Calculated properties

Formula  Space group  Theory  E_vac − EF [eV]
Sc2B3C(211) surface  Pmma, No. 51  DFT-r2SCAN  3.78